Calculated properties

Within r²SCAN, (Ba, Ta) co-doped monoclinic Hf0.5Zr0.5O2 (P21/c) with 3.12% Ba and 6.25% Ta on the cation sites (σ = 0, single SQS configuration, Zr15Hf14Ta2BaO64) (remark: not checked against measurements) is found to have an energy relative to the polar o-phase (Pca2_1) of -46.9 meV per formula unit.

Y-doped m-HfO2 (P21/c, 12.5% cation substitution, 3.12% of O sites vacant for charge compensation, dopants filling successive cation planes normal to the polar-phase c axis) (no applied stress or strain, modeled with a Hf28Y4O62 cell) was studied in GGA-PBEsol (remark: not checked against measurements; a more distorted form of the stress-free polar phase is lower), where its energy relative to the polar o-phase (Pca2_1) equals -34.3 meV per formula unit.

Within r²SCAN, (Ba, Ta):HfO2, antipolar orthorhombic Pbca, Ba/(all cations) = 6.25%, Ta/(all cations) = 12.5% (σ = 0, single SQS configuration, Hf26Ta4Ba2O64) (remark: not checked against measurements) is found to have an energy relative to the polar o-phase (Pca2_1) of -15.8 meV per formula unit.

Within HSE06 on r2SCAN+rVV10 geometries, tetragonal (P42/nmc) ZrO2 with Sr on 6.25% of the cation sites and Mo on 6.25% of the cation sites (stress-free, one quasi-random Zr28Sr2Mo2O64 cell) (remark: the same calculation in r2SCAN+rVV10 missed its lab check) is found to have an energy relative to the polar o-phase (Pca2_1) of -33.3 meV per formula unit.

Ti-doped monoclinic Hf0.25Zr0.75O2 (P21/c) with 3.12% of cation sites substituted (σ = 0, single SQS configuration, Zr24Hf7TiO64) was studied in r2SCAN+rVV10 (remark: not checked against measurements), where its energy relative to the polar o-phase (Pca2_1) equals -37.3 meV per formula unit.

Within r²SCAN, co-substituted antipolar Pbca-ZrO2 with Y at a cation fraction of 3.12% and Cl at an anion fraction of 1.56% (σ = 0, single SQS configuration, Zr31YO63Cl) (remark: not checked against measurements) is found to have an energy relative to the polar o-phase (Pca2_1) of -12.1 meV per formula unit.

P42/nmc-phase ZrO2 with 6.25% La and 6.25% Sc cation substitution, compensated by vacancies on 3.12% of the O sites (σ = 0, single SQS configuration, Zr28La2Sc2O62) was studied in r²SCAN (remark: the same calculation in r2SCAN+rVV10 missed its lab check; a more distorted form of the stress-free polar phase is lower; the tetragonal cell is distorted, and is tetragonal only on average), where its energy relative to the polar o-phase (Pca2_1) equals -20.4 meV per formula unit.

non-polar orthorhombic (Pbcn) Hf0.5Zr0.5O2 with N on 1.56% of the anion sites and F on 1.56% of the anion sites (σ = 0, single SQS configuration, Hf16Zr16O62NF) was studied in r2SCAN+rVV10 (remark: not checked against measurements), where its energy relative to the polar o-phase (Pca2_1) equals 95.9 meV per formula unit.

vacancy-compensated C-doped Hf0.5Zr0.5O2 (monoclinic, P21/c) with 3.12% C on anion sites and 3.12% vacancies on O sites (σ = 0, single SQS configuration, Hf16Zr16C2O60) was studied in r2SCAN+rVV10 (remark: not checked against measurements), where its energy relative to the polar o-phase (Pca2_1) equals -33.0 meV per formula unit.

Within r2SCAN+rVV10, ZrO2 + 18.8 at.% Tb (cation basis), orthorhombic Pbca, antipolar, with 4.69% of O sites empty to balance the dopant charge (σ = 0, single SQS configuration, Zr26Tb6O61) (remark: not checked against measurements; the polar phase is strongly distorted; a more distorted form of the stress-free polar phase is lower; the antipolar phase is strongly distorted; a more distorted form of the stress-free antipolar phase is lower) is found to have an energy relative to the polar o-phase (Pca2_1) of -13.1 meV per formula unit.

Within r2SCAN+rVV10, antipolar orthorhombic (Pbca) Hf0.5Zr0.5O2 with Tb on 6.25% of the cation sites and compensating vacancies on 1.56% of the O sites (stress-free, one quasi-random Hf15Zr15Tb2O63 cell) (remark: not checked against measurements) is found to have an energy relative to the polar o-phase (Pca2_1) of -12.5 meV per formula unit.

(Ga, V) co-doped monoclinic ZrO2 (P21/c) with 3.12% Ga and 3.12% V on the cation sites (σ = 0, single SQS configuration, Zr30GaVO64) was studied in HSE06 on r2SCAN+rVV10 geometries (remark: not checked against measurements), where its energy relative to the polar o-phase (Pca2_1) equals -57.4 meV per formula unit.

tetragonal P42/nmc ZrO2 co-doped with Sc on 6.25% of cation sites and Cl on 3.12% of anion sites (σ = 0, single SQS configuration, Zr30Sc2O62Cl2) was studied in LDA (remark: the same calculation in r2SCAN+rVV10 missed its lab check; the tetragonal cell is distorted, and is tetragonal only on average), where its energy relative to the polar o-phase (Pca2_1) equals 23.5 meV per formula unit.

the tetragonal (P42/nmc) phase of Hf0.25Zr0.75O2 doped with Ba on 6.25% of cation sites, with 3.12% of the O sites vacant for charge compensation (σ = 0, single SQS configuration, Zr23Hf7Ba2O62) was studied in LDA (remark: the same calculation in r2SCAN+rVV10 missed its lab check; the tetragonal cell is distorted, and is tetragonal only on average), where its energy relative to the polar o-phase (Pca2_1) equals -11.8 meV per formula unit.

Within r²SCAN, antipolar orthorhombic (Pbca) ZrO2 with Sc on 3.12% of the cation sites and V on 3.12% of the cation sites (stress-free, one quasi-random Zr30ScVO64 cell) (remark: not checked against measurements) is found to have an energy relative to the polar o-phase (Pca2_1) of 1.9 meV per formula unit.

monoclinic (P21/c) Hf0.5Zr0.5O2 with Mg on 6.25% of the cation sites and Nb on 12.5% of the cation sites (stress-free, one quasi-random Hf13Zr13Nb4Mg2O64 cell) was studied in r2SCAN+rVV10 (remark: not checked against measurements), where its energy relative to the polar o-phase (Pca2_1) equals -52.3 meV per formula unit.

Al:ZrO2, monoclinic P21/c, with 12.5% of the cations replaced by Al filling adjacent cation planes one by one perpendicular to the polar-phase a axis, and compensating vacancies on 3.12% of the O sites (no applied stress or strain, modeled with a Zr28Al4O62 cell) was studied in GGA-PBEsol (remark: not checked against measurements; the polar phase is strongly distorted), where its energy relative to the polar o-phase (Pca2_1) equals -62.5 meV per formula unit.

Within GGA-PBEsol, the tetragonal (P42/nmc) phase of Hf0.75Zr0.25O2 doped with Ga on 12.5% of cation sites, with 3.12% of the O sites vacant for charge compensation (σ = 0, single SQS configuration, Hf21Zr7Ga4O62) (remark: the same calculation in r2SCAN+rVV10 missed its lab check; the tetragonal cell is distorted, and is tetragonal only on average) is found to have an energy relative to the polar o-phase (Pca2_1) of -30.7 meV per formula unit.

(Ca, Ta) co-doped monoclinic Hf0.5Zr0.5O2 (P21/c) with 3.12% Ca and 6.25% Ta on the cation sites (σ = 0, single SQS configuration, Zr15Hf14Ta2CaO64) was studied in HSE06 on r2SCAN+rVV10 geometries (remark: not checked against measurements), where its energy relative to the polar o-phase (Pca2_1) equals -62.6 meV per formula unit.

Within r²SCAN, (Mg, Nb) co-doped monoclinic HfO2 (P21/c) with 6.25% Mg and 12.5% Nb on the cation sites (σ = 0, single SQS configuration, Hf26Nb4Mg2O64) (remark: not checked against measurements) is found to have an energy relative to the polar o-phase (Pca2_1) of -73.2 meV per formula unit.

co-substituted antipolar Pbca-Hf0.5Zr0.5O2 with Gd at a cation fraction of 12.5% and F at an anion fraction of 6.25% (σ = 0, single SQS configuration, Hf14Zr14Gd4O60F4) was studied in r²SCAN (remark: not checked against measurements), where its energy relative to the polar o-phase (Pca2_1) equals -9.3 meV per formula unit.

Within r2SCAN+rVV10, m-HfO2 (P21/c) with 3.12% Se on the anion sublattice (no applied stress or strain, modeled with a Hf32O62Se2 cell) (remark: not checked against measurements) is found to have an energy relative to the polar o-phase (Pca2_1) of -56.1 meV per formula unit.

Hf0.25Zr0.75O2 + 12.5 at.% Sc (cation basis), orthorhombic Pbca, antipolar, with 3.12% of O sites empty to balance the dopant charge (σ = 0, single SQS configuration, Zr21Hf7Sc4O62) was studied in GGA-PBEsol (remark: not checked against measurements), where its energy relative to the polar o-phase (Pca2_1) equals -4.3 meV per formula unit.

Within r²SCAN, La-P co-doped Pbcn HfO2 (3.12 cat.% La, 3.12 cat.% P) (σ = 0, single SQS configuration, Hf30LaPO64) (remark: not checked against measurements) is found to have an energy relative to the polar o-phase (Pca2_1) of 20.3 meV per formula unit.